compound; symmetry; case; functional; Mo-site substitutional solution enthalpy of Pt [eV]; solution energy of Pt on the Mo site at saturation [eV]; misfit volume of substitutional platinum on the molybdenum sublattice [Å3]
Mo; Im-3m, no. 229; dilute Pt solute; r²SCAN; 0.35; 1.05; -0.3